DFT results

## amorphous In-Ga-Zn oxide (In:Ga:Zn = 2:2:1)
r²SCAN results
remark: a learned potential made the glass
share of linked metal-oxygen polyhedra that share a corner: 80 %
share of linked metal-oxygen polyhedra that share an edge: 19 %
share of linked metal-oxygen polyhedra that share a face: 0 %

## amorphous Ga-Zn oxide (Ga:Zn = 1:1)
r²SCAN results
remark: a learned potential made the glass
share of linked metal-oxygen polyhedra that share a corner: 90 %
share of linked metal-oxygen polyhedra that share an edge: 10 %
share of linked metal-oxygen polyhedra that share a face: 0 %

## amorphous In-Ga-Zn oxide (In:Ga:Zn = 10:1:1)
r²SCAN results
remark: a learned potential made the glass
share of linked metal-oxygen polyhedra that share a corner: 69 %
share of linked metal-oxygen polyhedra that share an edge: 31 %
share of linked metal-oxygen polyhedra that share a face: 0 %